| Formula | Space group | Case | Method | Remark | Result | experimental value |
|---|---|---|---|---|---|---|
| trigonal ScGe2SbS5 | No. 156 | nanosheet, 1-layer | HSE | - | computed band gap 1.22 eV | - |
| hexagonal RbSrCO3F (11-20) surface | No. 187 | d_slab = 10.5 Å | GGA-PBEsol | - | ionization energy 5.35 eV | - |
| rhombohedral TiTaC2 (11-20) surface | No. 166 | d_slab = 4.6 Å | GGA-PBEsol | - | density of states within about 0.2 eV of the Fermi level 0.553 states/eV per atom | - |
| HfZrC2 | P4/mmm | (110) surface, 4.6 Å film | DFT-LDA | doubtful: it includes the strain energy of another functional's geometry | surface energy 2.22 J/m2 | - |
| Zr5GaSn3 | P63/mcm | - | GGA-PBEsol | - | density of states within about 0.4 eV of the Fermi level 0.588 states/eV per atom | - |
| monoclinic SnSi7C8 | No. 6 | neutral Si_C defect (site 3 of 8), supercell size: 32 atoms | GGA-PBE | - | mean outward shift of the defect site's first shell of neighbours 0.214 Å; largest shift of a host atom 0.277 Å | - |
| SnSi2Ge3 | Pmn21 | (100) surface, 4.0 Å film, hydrogen-capped | PET-OMAD-S (machine-learned potential) | - | surface energy relative to the bulk and H2 molecules 0.253 J/m² | - |
| cubic MgCdIn4O8 | No. 216 | - | GGA-PBE | - | transverse speed of sound in a polycrystal 2.849 km/s; elastic Debye temperature 395.4 K | - |
| titanium dioxide-II (010) surface | - | d_slab = 11.0 Å | GGA-PBEsol | - | electron affinity 4.49 eV | TiO2 (phase not stated): electron affinity = 4.2 eV (approximate, solar cell photoanode) |
| cubic TiCo2Be | No. 225 | - | GGA-PBE | - | volume 10.9 Å³/atom | - |
| monoclinic WSeTe | No. 6 | nanosheet, 2-layer stack | r2SCAN+D3(BJ) | - | ionization energy 4.94 eV | - |
| 4H-silicon carbide (10-10) surface | No. 186 | H-passivated thin film, t = 8.0 Å | HSE06@PBE | - | computed band gap 3.77 eV | bulk SiC (4H, P63mc): band gap = 3.26 eV (300 K) |
| BiTa2Ge2Sb | P4mm | - | GGA-PBEsol | - | volume 19.3 Å³/atom | - |
| rhombohedral NbSTe | No. 160 | - | PBE+D3(BJ) | - | density of states within about 0.2 eV of the Fermi level 1.045 states/eV per atom; mean Fermi velocity 2.088 10⁵ m/s | - |
| hexagonal RbC8 (rubidium graphite) | No. 191 | (10-10) slab, d_slab = 4.3 Å | GGA-PBE | - | density of states within about 0.2 eV of the Fermi level 0.202 states/eV per atom | - |
| rutile-type silica | - | neutral V_O defect, Si-rich environment, 24 atoms per supercell | MACE-MPA-0+D3(BJ) (machine-learned potential) | - | defect formation energy 3.56 eV | - |